Calculated properties

compound & space group & system & theory & remark & result \\
\hline
trigonal ordered Ga0.5Al0.5N & P3m1 & Si atom occupying a N lattice site (Si(N)) (site 1 of 6), 16.7% Si & GGA-PBE & - & a-axis lattice constant 3.186 Å; unit cell dimension c 16.95 Å; average distance from the impurity site to the 4 nearest atoms 2.459 Å; per-atom volume change ΔV/V_0 10.93 % \\
GeBi2SeTe3 & R3m & sheet, 2 layers & vdW-DF-C09 & - & energy of cleavage 0.52 J/m2 \\
trigonal AlAs2In2P & P3m1 & (11-20) face, 8.4 Å film & GGA-PBE & - & CBM depth below vacuum 3.95 eV \\
monoclinic BiBrCdS2 & C2/m & - & r²SCAN+rVV10 & doubtful: it includes the strain energy of another functional's geometry & formation energy -0.82 eV atom⁻¹ \\